Computed values

r2SCAN+rVV10 predicts that the etch step H(g) → H (on the site's own Ge), with the surface's Ge-Ge parted (the first reaction of H• near the Ge-Ge back bond of (*Ge)(*GeF)GeF2; once the site has reacted with 1 F2) on Ge(110), with one F on each top Ge atom (1.36 nm² cell) has a length of the Ge–H bond formed in the reaction, in the product geometry of 1.52 Å.